Simulation summary

Crystal	Case	Method	Remark	Result
H2S adsorbed on amorphous SiO2 with 4.1 OH per nm²	coverage 0.69 per nm², intact	RPBE-D3//r2SCAN+rVV10	the same calculation in r2SCAN+rVV10 missed its lab check; one small patch, and a learned potential made the glass; the surface is metastable, as it has a lower form	binding energy to the surface (negative if bound) -0.51 eV
gaseous RuBr4	name: ruthenium tetrabromide	ωB97X-D3(BJ)	-	Ru(center)–Br(ligand) distance 2.294 Å; Br–Ru–Br angle 109 degrees
gas-phase reaction AlCl2(NHtBu) → AlCl2 + NHtBu	-	a collision-limit estimate on CCSD(T)//PBE0-D3(BJ)	not checked against measurements	log10 of an upper bound on the high-pressure rate constant in s⁻¹ at 200 °C -26.6; log10 of an upper bound on the high-pressure rate constant in s⁻¹ at 300 °C -18.4; log10 of an upper bound on the high-pressure rate constant in s⁻¹ at 400 °C -12.7
wurtzite AlN with Ti on 8.33% of the cation sites and C on 8.33% of the anion sites	fully relaxed, single Al44Ti4C4N44 SQS	DFT-r2SCAN	-	static k value perpendicular to the c-axis at fixed strain 8.64; ε_33^S (static) 10.87
CuAu-ordered GaAlAs2	substitutional copper on the aluminum site (Cu_Al), alloy with an ordered atomic arrangement	DFT-HSE06	may be too deep; this method missed its lab check on levels	E_ZPL (electron capture, initial charge -1) 0.84 eV; d_FC (electron capture, initial charge state -1) 0.13 eV; avg. phonon energy (e⁻ capture at q = -1) 32 meV; lower bound on the Huang–Rhys factor S for electron capture in charge state -1 4.0; classical CC-diagram barrier to nonradiative electron trapping by a defect of charge -1 0.99 eV; PL band maximum ħω_max for radiative capture of a CBM electron in charge state -1 0.71 eV
Si(100)-(2×1):NH2,H (one pair per dimer, NH2 confined to one side of the dimer row)	reaction C4H9S* → C4H8 + SH* at a full inhibitor layer of butanethiol (bound by BuSH + NH2* → C4H9S* + NH3; 3.4 per nm²), surface cell area 1.18 nm²	r2SCAN+rVV10	this method missed its lab check on layers' densities and losses	ΔE‡ 2.61 eV; reaction energy before product desorption 0.87 eV; E_rxn, separated final state 1.31 eV; reaction energy for desorption of the gaseous product 0.44 eV
In-Ga-Zn oxide (amorphous, 5:1:6 metal atomic ratio)	In atom (with a share of the trapped electrons; neighbours O at 2.13, 2.17 and 2.25 Å; nearest metal Zn at 2.64 Å; 1.4 Å from the defect) at an O vacancy (charge 0; the missing O was bonded to 2 In and 2 Zn; nearest metals In at 1.4 Å, Zn at 2.2 Å, Zn at 2.6 Å, Zn at 2.6 Å and In at 2.7 Å)	HSE06 ΔSCF on r2SCAN geometries	not checked against measurements; a learned potential made the glass	In 3d core-level shift (CLS) from the mean In binding energy in the pristine film -0.24 eV
In-Ga-Zn oxide (amorphous, 1:1:4 metal atomic ratio)	O atom (of a hydroxyl; neighbours Zn at 1.98 Å (which has 5 O), Zn at 1.99 Å (4 O); H at 0.973 Å; 0.97 Å from the defect) at interstitial H (charge -1; as a hydroxyl; nearest metals Zn at 2.2 Å, Zn at 2.4 Å, Zn at 2.4 Å, Ga at 2.6 Å and In at 2.9 Å)	DFT-r2SCAN	not checked against measurements; a learned potential made the glass; it may ionize in a larger cell; metals trap two of the electrons, and in HSE06 such forms are almost never as stable as charge +1; without the cell's charged background, about 0.2 eV higher per unit of positive charge; with the core hole its sign may differ	O 1s binding energy shift in the initial-state approximation, relative to the O mean in the pristine film 0.43 eV; initial-state O 1s core-level binding energy shift relative to the same atom in the defect-free structure 0.14 eV